First-principles data

At the HSE06 on r2SCAN geometries level, an O atom (bonded to 2 In, 1 Ga and 1 Zn; 2.51 Å from the defect) at interstitial H (charge +1; as a hydroxyl; nearest metals Zn at 2.3 Å, Zn at 2.4 Å, In at 2.6 Å, Zn at 2.7 Å and Ga at 2.9 Å) in low-density amorphous InGaZnO₄ (4.75 g/cm³) (remark: such values missed their lab check; a learned potential made the glass) shows a quadrupole coupling C_Q of ¹⁷O of -2.85 MHz.
According to transition-state theory on rev-vdW-DF2//r2SCAN+rVV10, the ligand transfer F* + SiHCl(CH3)2 → Cl* + SiHF(CH3)2, which hands Cl to a top Si atom (originally bonded to 3 O and 1 F) on α-cristobalite SiO2(101) with 4.9 F per nm² (1.63 nm² cell) (remark: r2SCAN+rVV10 missed its lab check on barriers) has a log10 of the rate of crossing the barrier in s⁻¹ (from the gas at 1 Torr, per free site, 150 °C) of -17.3, a log10 of the rate of crossing the barrier in s⁻¹ (from the gas at 1 Torr, per free site, 250 °C) of -13.9, a log10 of the rate of crossing the barrier in s⁻¹ (from the gas at 1 Torr, per free site, 350 °C) of -11.5, a log10 of the rate constant of crossing the barrier in s⁻¹ (from the adsorbed state, 150 °C) of -9.4, a log10 of the rate constant of crossing the barrier in s⁻¹ (from the adsorbed state, 250 °C) of -5.4 and a log10 of the rate constant of crossing the barrier in s⁻¹ (from the adsorbed state, 350 °C) of -2.6.
At the r2SCAN ΔSCF level, the Fᵢ-Hᵢ associate in monoclinic HfO₂ [#14] (charge 0, atom: F with 3 Hf at 2.11 to 2.46 Å and 6 O at 2.24 to 2.57 Å, part of the defect) (remark: such values missed their lab check, which had only other elements) shows a core-level F 1s binding-energy shift (relative to F on O's site at charge +1) of -1.86 eV, an initial-state part of the F 1s shift (relative to F on O's site at charge +1) of -1.74 eV and a final-state (screening) part of the F 1s shift (relative to F on O's site at charge +1) of -0.12 eV.
According to transition-state theory on optB88-vdW//r2SCAN+rVV10, bis(cyclopentadienyl)ruthenium adsorbed on (0001)-oriented Ru with a (2×2) superstructure of hcp-bound O (one O per four surface Ru atoms) (1.01 nm² cell) (remark: not checked against measurements) has a Arrhenius activation energy of molecular desorption (250 °C) of 0.91 eV, a log10 of the rate constant of molecular desorption in s⁻¹ (150 °C) of 5.9, a log10 of the rate constant of molecular desorption in s⁻¹ (250 °C) of 8.0, a log10 of the rate constant of molecular desorption in s⁻¹ (350 °C) of 9.3 and a log10 of the rate constant of molecular desorption in s⁻¹ (450 °C) of 10.3.
At the r²SCAN level, In on C's site in 3C-SiC [F-43m] (remark: this charge state isn't settled) shows a distance from the In atom to its nearest neighbour, Si (charge +3) of 2.35 Å, a displacement of the In atom from the lattice site (charge +3) of 0.13 Å, a distance from the In atom to its nearest neighbour, Si (charge +2) of 2.35 Å, a displacement of the In atom from the lattice site (charge +2) of 0.00 Å, a distance from the In atom to its nearest neighbour, Si (charge +1) of 2.30 Å and a displacement of the In atom from the lattice site (charge +1) of 0.05 Å.
According to HSE06//r2SCAN+rVV10, a rearranged form of bare β-Ga2O3(010), after adsorbing 0.7 HF per nm² (1.37 nm² cell) (remark: a rebuilt layer, which a real surface needn't reach) has a shift of the vacuum level from the unmodified surface (against the potential deep in the slab) of -0.30 eV.
According to rev-vdW-DF2, the band of the antisymmetric C-H stretch of CH2 bonded to C and N (the lower in wavenumber of 2 such; one mode per cell) at the reacting site after the step Hf(NEtMe)4 → Hf(NEtMe)3* + NEtMe* on clean silicon (100) surface with p(2×2) dimer buckling (1.2 nm² cell) (remark: not checked against measurements; the product may have lower forms) has an infrared intensity (per cell, field normal to the surface) of 14 km/mol.
According to transition-state theory on r2SCAN+rVV10, HfCl4 adsorbed on a full inhibitor layer of pyridine (bound by pyridine + H* → C5H6N*; 1.4 per nm²) on a-TiO₂ with an OH site density of 4.1 sites/nm² (1.46 nm² cell, gas at 10 Pa) (remark: not checked against measurements; one patch of a glass that a learned potential made; the reference layer relaxed to a lower form; with estimated vibrations) has a log10 of the equilibrium fractional coverage by the intact molecule, ignoring reactions (250 °C) of 0.0.
According to LAK, SrMg₂Pd [#63] (r2SCAN structure, axes a < c < b) has a ballistic conductance per area (across the (111) plane) of 0.513 ×10¹⁵ S/m².
At the B2GP-PLYP-D3(BJ)//ωB97X-D3(BJ) level, the gas-phase dissociation BEt2Cl → BEtCl + C2H5 (remark: not checked against measurements) shows a bond dissociation energy at 0 K of 4.23 eV.
At the RPBE//rev-vdW-DF2 level, the elementary step MoO(NH₃)(OH)* → MoO(NH₃)* + OH* on the Mo/N termination of β-Mo₂N(001) shows an activation barrier from the adsorbed reactant of 1.03 eV.
According to TASK on r2SCAN+rVV10 geometries, a shorted capacitor of polar (Pca21) Hf0.5Zr0.5O2 (111) between Ir(111) electrodes (8 cation planes thick, ordered alloy, fcc Ir strained to fit the film, abrupt single-domain model, polarization counted from cubic fluorite) (remark: the same calculation in r2SCAN+rVV10 missed its lab check; includes any change in the interface's bonding) has a change in the electron barrier on polarization switching (pointing away from the electrode minus toward it) of -0.14 eV.